Computed values

With DFT (r2SCAN), we obtain for the (11-20) surface of CdZnSeTe [R3m] (6.6 Å film) an E_vac − E_VBM of 5.72 eV. With hybrid DFT (HSE06), we obtain for a freestanding sheet of ordered MoSe0.5Te1.5 [Pmn2_1, No. 31] (2-layer stack) (remark: doubtful) an E_vac − E_VBM of 4.91 eV. Calculations on ordered Si0.5Ge0.5(100) [Pmna, No. 53] (d_slab = 4.0 Å, hydrogen termination) with HSE06@PBE yield an E_vac − E_VBM of 5.44 eV. With DFT (PBEsol), we obtain for the (100) surface of HfZrO4 [Pmmn] (7.1 Å film) an E_vac − E_VBM of 5.85 eV.